DFT results

Formula	System	Method	Remark	QCC C_Q for In-115 [MHz]
In-Ga-Zn oxide (amorphous, 5:1:6 metal atomic ratio)	In atom (bonded to 6 O at 2.11 to 2.19 Å), pristine structure from quench run 7	r2SCAN with semicore states	such values missed their lab check, which had only other elements; a learned potential made the glass	90